Computed values

hexagonal-diamond Ge, +3% axial strain along [11-20] at fixed cross-section / PET-OMAD-S (machine-learned potential) / lowest optical phonon frequency at Γ (imaginary shown as negative) 56.02 cm-1
Al5Sb3As2 in I-4m2 / PET-OMat-S (machine-learned potential) / lowest optical phonon frequency at Γ (imaginary shown as negative) 55.18 cm-1
YSc2InN4 in I4/mmm, +0.75% uniaxial strain parallel to [100] / PBEsol / lowest optical phonon frequency at Γ (imaginary shown as negative) 127.8 cm-1
Sn2Ge3SiN8 in Cm / PET-OMAD-S (machine-learned potential) / lowest optical phonon frequency at Γ (imaginary shown as negative) 128.6 cm-1
MgPbSSe in R3m / PBEsol / lowest optical phonon frequency at Γ (imaginary shown as negative) 74.26 cm-1
CuAu-ordered Ga2AsSb in P-4m2 / optB88-vdW / lowest optical phonon frequency at Γ (imaginary shown as negative) 59.46 cm-1
zinc-blende CuCl, +1% uniaxial strain parallel to [001] / PBE+D4 / lowest optical phonon frequency at Γ (imaginary shown as negative) 149.5 cm-1
gamma-GaSe, +3% biaxial strain in (0001), no Poisson relaxation / PBE+D3(BJ) / lowest optical phonon frequency at Γ (imaginary shown as negative) 54.67 cm-1
Cd2SeTe in P3m1, under biaxial strain of -1.5% in the (11-20) plane / LDA / lowest optical phonon frequency at Γ (imaginary shown as negative) 26.98 cm-1
VSi4C4Sn in P3m1 / PET-OMat-S (machine-learned potential) / lowest optical phonon frequency at Γ (imaginary shown as negative) -43.39 cm-1
PNbS4 in I-4, -1% biaxial strain in the (001) plane / PBE / lowest optical phonon frequency at Γ (imaginary shown as negative) 96.36 cm-1
C in R-3m, -0.5% uniaxial strain parallel to [11-20] / LDA / lowest optical phonon frequency at Γ (imaginary shown as negative) 23.57 cm-1
In2PAs in P-4m2, -1% uniaxial strain parallel to [001] / LDA / lowest optical phonon frequency at Γ (imaginary shown as negative) 56.15 cm-1
ScAg2 in P6/mmm, at 3 GPa / vdW-DF-cx / lowest optical phonon frequency at Γ (imaginary shown as negative) -25.87 cm-1
SbTaO4 in Cmmm / PBEsol / lowest optical phonon frequency at Γ (imaginary shown as negative) -190.4 cm-1
RhCu3 in Cmmm, under biaxial strain of -0.75% in the (001) plane / PBEsol / lowest optical phonon frequency at Γ (imaginary shown as negative) 90.96 cm-1